r²SCAN predicts that CsRbCaBr4 in I4mm (on the lattice of CsRbCaCl4) has a wavenumber of the lowest-lying optical phonon at the Brillouin zone centre (negative if imaginary) of 36.88 cm^-1, a direction-averaged optical dielectric constant of 2.870, a directionally averaged long-wavelength refractive index of 1.694 and a birefringence (n_e − n_o) of 0.002.